Computed values

compound, symmetry, method, result, measured
BiAuO2, Immm, r²SCAN, density ρ 10.17 g/cm³; energy relative to the most stable decomposition products 89 meV atom⁻¹; cohesive energy of the solid 3.62 eV per atom, -
V5W4S, Cmcm, r²SCAN, density ρ 11.92 g/cm³; cohesive energy of the solid 6.11 eV per atom; DOS at EF 0.603 per eV per atom, -
ordered Sn0.5Ge0.5OF2, P-1, r²SCAN+rVV10, density ρ 5.31 g/cm³; energy relative to the most stable decomposition products 76 meV atom⁻¹; cohesive energy of the solid 4.37 eV per atom, -
Hf4Sn2C3, P-3m1, r²SCAN, density ρ 11.36 g/cm³; energy relative to the most stable decomposition products 65 meV atom⁻¹; cohesive energy of the solid 6.93 eV per atom; DOS at EF 0.22 per eV per atom, -
NdCuO3, Pnma, r²SCAN, density ρ 6.96 g/cm³; energy relative to the most stable decomposition products 23 meV atom⁻¹, -
ErCuO2, P6_3/mmc, HSE, density ρ 7.32 g/cm³; energy relative to the most stable decomposition products -10 meV atom⁻¹, -
CsNiPd14BS2, P1, r²SCAN, density ρ 8.64 g/cm³; energy relative to the most stable decomposition products 73 meV atom⁻¹; cohesive energy of the solid 4.16 eV per atom; DOS at EF 0.78 per eV per atom, -
Li2MgO2, P-3m1, r²SCAN, density ρ 2.77 g/cm³; energy relative to the most stable decomposition products 31 meV atom⁻¹; cohesive energy of the solid 4.45 eV per atom, -
Mo4PoTe7, P-3m1, r²SCAN+rVV10, density ρ 7.89 g/cm³; energy relative to the most stable decomposition products 12 meV atom⁻¹; cohesive energy of the solid 3.90 eV per atom, -
NaMgB13C, Ima2, r²SCAN+rVV10, density ρ 2.65 g/cm³; energy relative to the most stable decomposition products -17 meV atom⁻¹; cohesive energy of the solid 5.97 eV per atom, -
pre-perovskite lead titanate, -, r²SCAN+U, density ρ 6.81 g/cm³; energy relative to the most stable decomposition products 7 meV atom⁻¹, "PbTiO3 (macedonite, tetragonal, P4mm): density 7.82 g/cm³ (natural mineral)"
lithium nitrate (LiNO3), P4_332, r²SCAN+rVV10, density ρ 1.40 g/cm³; energy relative to the most stable decomposition products 74 meV atom⁻¹; cohesive energy of the solid 4.00 eV per atom, LiNO3 (R-3c): density 2.38 g/cm³ (298 K)
ordered Zr0.8Ti0.2C, C2/m, r²SCAN, density ρ 6.27 g/cm³; energy relative to the most stable decomposition products 46 meV atom⁻¹; cohesive energy of the solid 7.50 eV per atom; DOS at EF 0.13 per eV per atom, -
BiGeTe3, Cmc2_1, optB86b-vdW, density ρ 6.50 g/cm³; energy relative to the most stable decomposition products 13 meV atom⁻¹, -
ordered Hg0.45Cd0.45Zn0.1Te0.2S0.8, P2, r²SCAN+rVV10, density ρ 6.28 g/cm³; energy relative to the most stable decomposition products 47 meV atom⁻¹; cohesive energy of the solid 2.53 eV per atom, -
SrLa8Zr7N16, P-1, r²SCAN, density ρ 7.11 g/cm³; energy relative to the most stable decomposition products 36 meV atom⁻¹; cohesive energy of the solid 6.35 eV per atom; DOS at EF 0.24 per eV per atom, -
BiInTeO6, P312, r²SCAN+rVV10, density ρ 7.38 g/cm³; energy relative to the most stable decomposition products 41 meV atom⁻¹; cohesive energy of the solid 4.21 eV per atom, -
ordered Zr2W1.5Mo1.5Si, P-6m2, r²SCAN, density ρ 9.94 g/cm³; energy relative to the most stable decomposition products 116 meV atom⁻¹; cohesive energy of the solid 6.41 eV per atom; DOS at EF 0.70 per eV per atom, -
GdAg16Hg7GaGe7Te16Se16, P2, r²SCAN+rVV10, density ρ 6.53 g/cm³; energy relative to the most stable decomposition products 62 meV atom⁻¹; cohesive energy of the solid 2.94 eV per atom, -
CoTaTe2, P2_1/c, r²SCAN+rVV10, density ρ 9.00 g/cm³; energy relative to the most stable decomposition products 83 meV atom⁻¹; cohesive energy of the solid 4.89 eV per atom; DOS at EF 0.21 per eV per atom, -
Sr3IrO6, R-3, r²SCAN+rVV10, density ρ 5.81 g/cm³; energy relative to the most stable decomposition products 55 meV atom⁻¹; cohesive energy of the solid 5.36 eV per atom, -
IrBH, Pmmm, r²SCAN, density ρ 10.92 g/cm³; cohesive energy of the solid 5.12 eV per atom; DOS at EF 0.179 per eV per atom, -
Tb3InSe6, Pnnm, r²SCAN, density ρ 7.22 g/cm³; energy relative to the most stable decomposition products 16 meV atom⁻¹, -
InZr2N2, R3m, r²SCAN, density ρ 7.02 g/cm³; energy relative to the most stable decomposition products 149 meV atom⁻¹; cohesive energy of the solid 6.08 eV per atom; DOS at EF 0.41 per eV per atom, -